Calculated properties

monoclinic indium monoselenide; PBE+D3(BJ); lowest optical phonon at the zone centre (negative if imaginary): 51.59 cm⁻¹